DFT results

r2SCAN+rVV10 gives a surface W atom (bonded to 10 W, and to Mo and Cl of the adsorbate; 0.1 Å below the adsorbate-free surface's top heavy atom) beside the adsorbed product of the step MoO2Cl2 → MoOCl2* + O* on bare W(110) (coverage 0.88 per nm²) (remark: the product may have lower forms) a minimum bond distance r_min(W–W) of 2.65 Å, a maximum bond distance r_max(W–W) of 3.23 Å, an interatomic distance of the W-Mo bond (substrate to adsorbate) of 2.45 Å and an interatomic distance of the W-Cl bond (substrate to adsorbate) of 2.65 Å.